According to PBEsol on HSE06 geometries, S_O–S_O in beta-gallium(III) oxide (charge +1, spin 1/2, on the O site with 3 Ga at a mean 1.91 Å and the O site with 3 Ga at a mean 1.91 Å, about Ci symmetry, nucleus: Ga with 4 O at 1.83 to 1.86 Å, 4.77 Å from the atom with the most spin, mean of 2 alike) (remark: this charge is never the stable one; the isotropic part lacks core polarization) has an A_iso(⁶⁹Ga) of 19.8 MHz and an anisotropic part (A∥ − a_iso)/2 of the ⁶⁹Ga hyperfine interaction of 1.49 MHz.
According to r²SCAN on HSE06 geometries, F_N–Mg_Ga in gallium(III) nitride (charge 0, spin 1/2, about C1 symmetry, nucleus: Ga with 3 N at 1.95 to 1.96 Å, with the most spin) (remark: this charge is never the stable one; the isotropic part lacks core polarization; in a test radical the isotropic part was over 25% off the all-electron value) has an A_iso(⁶⁹Ga) of 2120 MHz and an anisotropic part (A∥ − a_iso)/2 of the ⁶⁹Ga hyperfine interaction of 91.8 MHz.